Computed values

[DFT (r2SCAN)] Ga₃Ge (P4/mmm, #123): ε″ (interband, 0.5 eV) = 124, ε″ (interband, 0.75 eV) = 68, ε″ (interband, 1 eV) = 42, ε″ (interband, 1.25 eV) = 26, ε″ (interband, 1.5 eV) = 20, ε″ (interband, 2 eV) = 16
[DFT (r2SCAN)] AgCuZr₂ (P4mm, #99): ε″ (interband, 3 eV) = 13, ε″ (interband, 5 eV) = 7.7
[DFT (r2SCAN)] La4Ga2C (I4/mmm): ε″ (interband, 3 eV) = 11, ε″ (interband, 5 eV) = 5.0
[DFT (r2SCAN)] Sn₄Cu₄YLa (P4mm, #99): ε″ (interband, 0.5 eV) = 71, ε″ (interband, 0.75 eV) = 30, ε″ (interband, 1 eV) = 20, ε″ (interband, 1.25 eV) = 19, ε″ (interband, 1.5 eV) = 18, ε″ (interband, 2 eV) = 21
[DFT (r2SCAN)] Sc₂MgSe₃ (Immm, #71): ε″ (interband, 3 eV) = 0.73, ε″ (interband, 5 eV) = 7.1
[DFT (r2SCAN)] RuCo₄Nb (F-43m, #216): ε″ (interband, 3 eV) = 25, ε″ (interband, 5 eV) = 8.2
[DFT (r2SCAN)] Al₃Ga₈Ca₃ (Immm, #71): ε″ (interband, 0.5 eV) = 77, ε″ (interband, 0.75 eV) = 51, ε″ (interband, 1 eV) = 38, ε″ (interband, 1.25 eV) = 34, ε″ (interband, 1.5 eV) = 31, ε″ (interband, 2 eV) = 32
[DFT (r2SCAN)] Au₃Ag₂Sr (P6/mmm, #191): ε″ (interband, 0.5 eV) = 36, ε″ (interband, 0.75 eV) = 24, ε″ (interband, 1 eV) = 17, ε″ (interband, 1.25 eV) = 16, ε″ (interband, 1.5 eV) = 17, ε″ (interband, 2 eV) = 6.5
[DFT (r2SCAN)] AlGaCuLa (R3m, #160): ε″ (interband, 3 eV) = 13, ε″ (interband, 5 eV) = 8.9
[DFT (r2SCAN)] GaNbTi₂ (Cmcm, #63): ε″ (interband, 3 eV) = 18, ε″ (interband, 5 eV) = 9.3
[DFT (r2SCAN)] BiPd₅Mg (P4/mmm, #123): ε″ (interband, 0.5 eV) = 26, ε″ (interband, 0.75 eV) = 29, ε″ (interband, 1 eV) = 53, ε″ (interband, 1.25 eV) = 34, ε″ (interband, 1.5 eV) = 32, ε″ (interband, 2 eV) = 22
[DFT (r2SCAN)] GaZn₁₁Sr (C2/m, #12): ε″ (interband, 0.5 eV) = 89, ε″ (interband, 0.75 eV) = 79, ε″ (interband, 1 eV) = 72, ε″ (interband, 1.25 eV) = 60, ε″ (interband, 1.5 eV) = 55, ε″ (interband, 2 eV) = 35
[DFT (r2SCAN)] Sr2NiRh3Sn4 (P-4m2): ε″ (interband, 0.5 eV) = 91, ε″ (interband, 0.75 eV) = 51, ε″ (interband, 1 eV) = 30, ε″ (interband, 1.25 eV) = 22, ε″ (interband, 1.5 eV) = 15, ε″ (interband, 2 eV) = 11
[DFT (r2SCAN)] InLaCa (P3m1, #156): ε″ (interband, 0.5 eV) = 53, ε″ (interband, 0.75 eV) = 54, ε″ (interband, 1 eV) = 33, ε″ (interband, 1.25 eV) = 26, ε″ (interband, 1.5 eV) = 26, ε″ (interband, 2 eV) = 17
[DFT (r2SCAN)] BiPtMg (F-43m, #216): ε″ (interband, 0.5 eV) = 22, ε″ (interband, 0.75 eV) = 7.9, ε″ (interband, 1 eV) = 3.5, ε″ (interband, 1.25 eV) = 3.5, ε″ (interband, 1.5 eV) = 8.8, ε″ (interband, 2 eV) = 6.9
[DFT (r2SCAN)] AlZn₂Hf (P4/mmm, #123): ε″ (interband, 3 eV) = 15, ε″ (interband, 5 eV) = 12